Simulation summary

Formula, Symmetry, Theory, Result, lab value
TaMn2CoO6, "P1, triclinic", r2SCAN, theoretical density 6.84 g/cc; decomposition energy ΔEd (compound minus competing phases) 72 meV per atom; E_coh per atom 5.82 eV per atom, -
GaNi2CaO6, "C2/m, monoclinic", r2SCAN+rVV10, average volume per atom 11.5 A^3/atom, -
SBr2, "Cc, monoclinic", rev-vdW-DF2, net magnetic moment μ 0.00 μB per atom, -
o-FeLuO3, -, r2SCANh, net magnetic moment μ 0.00 μB per atom, "saturation moment per atom = 0.0108 μB (orthoferrite, in a saturating field, weak ferromagnetic moment of canted antiferromagnet)"
InNi4Co, "F-43m, cubic", r2SCAN, largest atomic magnetic moment 1.85 μ_B; magnetization 0.51 T; Fermi-level spin polarization magnitude 52 %; energy of the lowest non-ferromagnetic order relative to the ferromagnetic state 46 meV per magnetic atom, -
Cr2CoO8, "P-1, triclinic", r2SCAN+U, average volume per atom 13.2 A^3/atom, -
IrYB, "P213, cubic", PBE, theoretical density 9.84 g/cc; decomposition energy ΔEd (compound minus competing phases) 49 meV per atom; E_coh per atom 6.61 eV per atom; N(EF) 0.93 per eV per atom, -
Pt2SnTe2, C2/m, r2SCAN+rVV10, theoretical density 10.99 g/cc; decomposition energy ΔEd (compound minus competing phases) 97 meV per atom; E_coh per atom 4.55 eV per atom; N(EF) 0.38 per eV per atom, -
GaOs2W6Ta, "R3m, rhombohedral", r2SCAN, calculated electronic band gap 0.00 eV, -
FeFrF3, "C2, monoclinic", r2SCAN+U, calculated electronic band gap 3.08 eV, -
VCaHO2, "P4/mmm, tetragonal", HSE06, calculated lowest direct bandgap 2.34 eV; theoretical density 3.91 g/cc, -
Mn2Ca2AsCl5, "R-3m, rhombohedral", r2SCAN+U+rVV10, largest atomic magnetic moment 4.58 μ_B; energy of the lowest non-ferromagnetic order relative to the ferromagnetic state -125 meV per magnetic atom, -
Gd4Ag15ZnIn4, R3m, r2SCAN, calculated electronic band gap 0.00 eV, -
Au2ICl3, "Cc, monoclinic", r2SCAN, average volume per atom 32.8 A^3/atom, -
LuSeO3F, "P21/m, monoclinic", r2SCAN, formation energy -2.54 eV per atom, -
Ni6Se5F, "Cmm2, orthorhombic", r2SCAN+rVV10, formation energy -0.32 eV per atom, -